{"compound": "intermetallic Ta4Ru", "space_group": "I4/m", "method": "PBEsol", "second-order elastic constant C33 [GPa]": 342.9, "second-order elastic constant C44 [GPa]": 88.95, "Hill-averaged Poisson ratio": 0.342, "longitudinal sound velocity v_l (polycrystalline) [km s⁻¹]": 4.595, "transverse sound velocity v_t of the polycrystalline aggregate [km s⁻¹]": 2.252, "Debye temperature from elastic constants [K]": 294.6}
{"compound": "intermetallic WCoNi2", "space_group": "I4/mmm", "method": "PBEsol", "second-order elastic constant C33 [GPa]": 414.5, "second-order elastic constant C44 [GPa]": 164.8, "Hill-averaged Poisson ratio": 0.310, "longitudinal sound velocity v_l (polycrystalline) [km s⁻¹]": 5.868, "transverse sound velocity v_t of the polycrystalline aggregate [km s⁻¹]": 3.078, "Debye temperature from elastic constants [K]": 455.5}
{"compound": "delafossite silver gallium oxide", "space_group": "R-3m", "method": "LDA", "second-order elastic constant C33 [GPa]": 479.3, "second-order elastic constant C44 [GPa]": 18.34, "Hill-averaged Poisson ratio": 0.357}
{"compound": "tantalum diselenide", "space_group": "R-3m", "method": "rVV10", "second-order elastic constant C33 [GPa]": 54.29, "second-order elastic constant C44 [GPa]": 8.77, "Hill-averaged Poisson ratio": 0.269}
{"compound": "CaBePH", "space_group": "P3m1", "method": "HSE06", "second-order elastic constant C33 [GPa]": 112.2, "second-order elastic constant C44 [GPa]": 60.52, "Hill-averaged Poisson ratio": 0.176, "longitudinal sound velocity v_l (polycrystalline) [km s⁻¹]": 7.917, "transverse sound velocity v_t of the polycrystalline aggregate [km s⁻¹]": 4.966, "Debye temperature from elastic constants [K]": 683.7}
{"compound": "Ti6AgSe8", "space_group": "R-3", "method": "PBEsol", "second-order elastic constant C33 [GPa]": 126.0, "second-order elastic constant C44 [GPa]": 9.96, "Hill-averaged Poisson ratio": 0.417, "longitudinal sound velocity v_l (polycrystalline) [km s⁻¹]": 3.548, "transverse sound velocity v_t of the polycrystalline aggregate [km s⁻¹]": 1.335, "Debye temperature from elastic constants [K]": 163.2}
{"compound": "As1 Cs2 P1 Sr2", "space_group": "P4mm", "method": "r²SCAN", "second-order elastic constant C33 [GPa]": 33.80, "second-order elastic constant C44 [GPa]": 4.21, "Hill-averaged Poisson ratio": 0.309, "longitudinal sound velocity v_l (polycrystalline) [km s⁻¹]": 2.896, "transverse sound velocity v_t of the polycrystalline aggregate [km s⁻¹]": 1.523, "Debye temperature from elastic constants [K]": 147.8}
{"compound": "W6AgSe8", "space_group": "R-3", "system": "on the lattice of Cr6AgSe8", "method": "PBEsol", "second-order elastic constant C33 [GPa]": 393.0, "second-order elastic constant C44 [GPa]": 48.25, "Hill-averaged Poisson ratio": 0.384, "longitudinal sound velocity v_l (polycrystalline) [km s⁻¹]": 4.482, "transverse sound velocity v_t of the polycrystalline aggregate [km s⁻¹]": 1.943, "Debye temperature from elastic constants [K]": 252.9}
{"compound": "Al1 Co2 Rh2 Ti2 Zn1", "space_group": "P-4m2", "method": "PBEsol", "second-order elastic constant C33 [GPa]": 245.3, "second-order elastic constant C44 [GPa]": 109.5, "Hill-averaged Poisson ratio": 0.359, "longitudinal sound velocity v_l (polycrystalline) [km s⁻¹]": 5.956, "transverse sound velocity v_t of the polycrystalline aggregate [km s⁻¹]": 2.797, "Debye temperature from elastic constants [K]": 400.4}
{"compound": "Br1 Cl5 Cs2 Sn1", "space_group": "I4mm", "system": "on the lattice of Cs2GeCl5Br", "method": "r²SCAN", "second-order elastic constant C33 [GPa]": 22.35, "second-order elastic constant C44 [GPa]": 10.57, "Hill-averaged Poisson ratio": 0.280, "longitudinal sound velocity v_l (polycrystalline) [km s⁻¹]": 2.648, "transverse sound velocity v_t of the polycrystalline aggregate [km s⁻¹]": 1.464, "Debye temperature from elastic constants [K]": 153.9}
{"compound": "Ge1 In1 Li1 S4", "space_group": "I-4", "method": "PBEsol", "second-order elastic constant C33 [GPa]": 38.16, "Hill-averaged Poisson ratio": 0.297, "longitudinal sound velocity v_l (polycrystalline) [km s⁻¹]": 3.671, "transverse sound velocity v_t of the polycrystalline aggregate [km s⁻¹]": 1.974, "Debye temperature from elastic constants [K]": 229.6}
{"compound": "intermetallic YRh2Al2", "space_group": "I4/mmm", "method": "PBEsol", "second-order elastic constant C33 [GPa]": 179.3, "second-order elastic constant C44 [GPa]": 31.84, "Hill-averaged Poisson ratio": 0.402, "longitudinal sound velocity v_l (polycrystalline) [km s⁻¹]": 5.021, "transverse sound velocity v_t of the polycrystalline aggregate [km s⁻¹]": 2.031, "Debye temperature from elastic constants [K]": 264.3}